Simulation summary

Formula & System & Theory & Remark & Length of the In–O bond [angstrom] & Length of the In–C bond [angstrom] & Shortest In–O bond length to the surface [angstrom] & Longest In–O bond length to the surface [angstrom] & z − z(top heavy atom of the adsorbate-free surface) [angstrom] \\
\hline
hydroxylated wurtzite ZnO(0001), with 5.6 bridging OH per nm² & In atom (in CH4InO; bonded to O and C, and to 2 O of the surface) of the adsorbed product of the step O-InMe2* + H2O → O-InMe(OH)* + CH4 (earlier: InMe3 binds at O-H and loses Me as CH4), coverage 0.92 per nm² & r²SCAN+rVV10 & the slab has an unscreened polarization field; the product may have lower forms & 2.13 & 2.15 & 2.02 & 2.15 & 1.5 \\